CsGaS<sub>2</sub>-mC16, +0.5% axial strain in the [010] direction
functional: HSE06@PBE
calculated band-gap energy: 4.0 eV